DFT results

formula; symmetry; case; method; Seebeck coefficient with 10²⁰ holes per cm³ at 300 K, with scattering in proportion to the density of states [μV/K]
ordered Sn₀.₇₅Ge₀.₂₅; No. 13; temperature: 300, bands: hse06, doping: 20; Boltzmann transport with scattering in proportion to the density of states (r2SCAN's bands fitted to HSE06's, with spin-orbit coupling); -19